Formula, System, Theory, Remark, Initial-state O 1s core-level binding energy shift relative to the O average in the defect-free film [eV], "ΔEB(O 1s, initial state) with respect to the same site in the defect-free cell [eV]"
amorphous form of InGaZnO4, "O atom (bonded to 3 In and 1 Ga; 2.65 Å from the defect) at interstitial H (charge -1; as H on metal; nearest metals Ga at 1.6 Å, In at 2.5 Å, In at 2.8 Å, In at 3.1 Å and Ga at 3.2 Å)", DFT-r2SCAN, "not checked against measurements; a learned potential made the glass; usually not the lowest form at this charge; without the cell's charged background, about 0.2 eV higher per unit of positive charge; with the core hole its sign may differ", 0.00, -0.09